First-principles data

crystal, symmetry, theory, ΔEf [eV per atom]
Pr5GeSi2, I4/mcm, DFT-r2SCAN, -0.7
CaFeOSe, Pnma, DFT-r2SCAN, -1.8
Cu11 Mn13 O32, "R3, rhombohedral", r²SCAN+U, -1.5
Mg2CdWO6, P21, DFT-r2SCAN, -2.4
thiogallate-type CdAl₂Se₄, -, DFT-r2SCAN, -1.0
Cd1 Li2 O4 Ti1, "P2/c, monoclinic", HSEsol, -2.3
Cu1 Mg2 O3, "Immm, orthorhombic", r²SCAN+U, -2.2
Au1 Ga1 Se2, "Cc, monoclinic", rev-vdW-DF2, -0.3